Computed values

MACE-MPA-0 (machine-learned potential) gives orthorhombic Sr₂Au₃Ag₄ in Fmmm, No. 69 (uniaxial strain ε = +1.5% along [001]) a mean atomic volume of 22.6 Å³/atom.